DFT results

Q: What does HISS give for Sr on La's site in hexagonal La2O3 (P-3m1) (net spin 2 μB at charge +1 and 1 μB at charge 0) (remark: the same atoms are lower as another defect; such values missed their lab check)?
A: The emission bandwidth at 0 K for electron capture by a center of charge +1 is 0.46 eV.

Task: estimate the r²SCAN with half a core hole result for an O atom (of a hydroxyl; neighbours Ga at 1.90 Å (which has 4 O), Ga at 2.04 Å (5 O); H at 0.982 Å; 0.98 Å from the defect) at interstitial H (charge +1; as a hydroxyl; nearest metals Ga at 2.3 Å, Ga at 2.4 Å, Ga at 2.6 Å, Zn at 2.6 Å and Ga at 3.1 Å) in amorphous gallium-zinc oxide (5:1 Ga:Zn) (broadened by 1 eV, energy scale aligned to the experimental peak of ZnO) (remark: not checked against measurements; a learned potential made the glass).
Answer: O K-edge σ_abs at peak 1 of 3 1.36 Mb, cross section at the 2nd of 3 maxima in the O K-edge NEXAFS 0.84 Mb and maximum cross-section of the 3rd of 3 peaks in the O K-edge absorption spectrum 0.56 Mb

Q: What does PBEsol (partly with r²SCAN force constants) + T-matrix and Boltzmann transport give for the point defect Au_{i} in AlN (aluminium nitride) (direction-averaged, defect charge +1, carrier-phonon scattering not included) (remark: the same calculation in r2SCAN missed its lab check on dopants that give free carriers; the defect's scattering is probably a little low; rough, as an atom is too loosely held to be harmonic)?
A: The defect concentration at which κ_latt(300 K) is 10% below its defect-free value is 1.4e+18 cm^-3 and the defect concentration at which κ_latt(300 K) is 50% below its defect-free value is 2.4e+19 cm^-3.

Q: What does r²SCAN+rVV10 give for the reaction O-AlMe(OiPr)* + NH2 → O-Al(OiPr)(CH2)* + NH3 (hydrogen abstraction by a radical; following O-H* + AlMe2(OiPr) → O-AlMe(OiPr)* + CH4; the grafted Al is bonded to one O and one OH of the surface) on hydroxylated α-cristobalite SiO2(101) (single silanols, 4.9 OH/nm²) (cell area 1.63 nm²)?
A: The zero-point vibrational energy (ZPVE) correction to the barrier from the adsorbed state is -0.16 eV and the ZPE correction to the pre-reaction adsorption energy is 0.13 eV.